DFT results

PET-OMat-S (machine-learned potential) run on tetragonal MnFeCo(1 0 0) [I4mm], 7.0 Å thick film finished: surface energy = 2.48 J/m2
PBEsol run on orthorhombic aluminium niobate(0 1 0) [Pnc2], 9.2 Å thick film finished: surface energy = 1.88 J/m2
PBEsol run on trigonal MgCdSSe(11-20) [P3m1], 16.7 Å thick film finished: surface energy = 0.42 J/m2
PBE run on VGe2Sb [R3m], (11-20) surface, 3.6 Å film (remark: doubtful: it includes the strain energy of another functional's geometry) finished: surface energy = 0.62 J/m2
PBEsol run on Au3In [Pmmn], (100) surface, 4.7 Å film finished: surface energy = 0.80 J/m2
PET-MAD-S 1.6 (machine-learned potential) run on NbGaC2 [P-3m1], (11-20) surface, 8.8 Å film finished: surface energy = 1.86 J/m2
AM05 run on tetragonal RuIrGeSi(1 1 0) [P4mm], 4.1 Å thick film (remark: doubtful: it includes the strain energy of another functional's geometry) finished: surface energy = 1.69 J/m2
PET-MAD-S 1.6 (machine-learned potential) run on orthorhombic titanium monosilicide(1 0 0) [Cmmm], 9.1 Å thick film finished: surface energy = 1.74 J/m2
PBE run on orthorhombic SnGeO4(0 1 0) [P2_12_12], 10.2 Å thick film finished: surface energy = 1.07 J/m2
optB88-vdW run on trigonal Ta2NbC3(10-10) [P-3m1], 8.2 Å thick film (remark: doubtful: it includes the strain energy of another functional's geometry) finished: surface energy = 3.53 J/m2
SevenNet-l3i5 (machine-learned potential) run on Sc3In2N5 [C2/m], (100) surface, 13.8 Å film finished: surface energy = 1.58 J/m2
r²SCAN run on rhombohedral InAlAsSb(11-20) [R3m], 7.8 Å thick film (remark: doubtful: it includes the strain energy of another functional's geometry) finished: surface energy = 0.38 J/m2